formula, space group, theory, compression modulus [GPa], lab value
tetragonal Ga2S5, I4/m, PET-MAD-S 1.6+D3(BJ) (machine-learned potential), 36, -
alpha-magnesium hydride, P42/mnm, DFT (PBEsol), 52, bulk modulus = 45 GPa (TiO2 type)
rhombohedral Ca2LaTaSe6, R-3, DFT (PBEsol), 54, -
cubic ZrVCr4, F-43m, DFT (PBEsol), 217, -